Computed values

InAlS3 (R3c, rhombohedral), substitutional Pb impurity at the In site, substituted fraction x = 1/6 by DFT (PBE) (remark: doubtful) → total spin magnetic moment of the cell 0.078 μ_B, largest on-site spin moment 0.011 μ_B
HfTaC2 (R-3m, rhombohedral), neutral Ta on the Hf site, 28 atoms per supercell by DFT (PBEsol) → average outward displacement of the defect's nearest neighbors -0.032 Å, largest atomic shift in the host crystal 0.033 Å
SnPb3Ge4 (Amm2, orthorhombic) by PET-MAD-S 1.6 (machine-learned potential) → mean atomic volume 31 Å3/atom
ZrV3 (Fm-3m, cubic) by MACE-MPA-0 (machine-learned potential) → ΔHf 0.2 eV atom⁻¹
Cd3Hg3S2Se4 (P3m1, trigonal), neutral vacancy on the Hg sublattice (site 2 of 3), 36-site supercell, all Δμ = 0 relative to the elemental phases by DFT (PBEsol) → E_form 2.1 eV
Pb2SnS2Se (P3m1, trigonal), neutral vacancy on the Pb sublattice (next to 6 S), 24-atom supercell at +1% equibiaxial strain parallel to (0001), pure elements as reservoirs by PET-OMat-S (machine-learned potential) → E_form 1.2 eV
PtPdSi2(010) (P2_1/m, monoclinic), 5.3 Å thick by DFT (PBEsol) → vacuum work function 4.8 eV
ordered Sn0.75Ge0.25O2 (Immm, orthorhombic), neutral vacancy on the Sn sublattice (site 2 of 2), 24-site supercell, all Δμ = 0 relative to the elemental phases by MACE-MPA-0 (machine-learned potential) → E_form 11.3 eV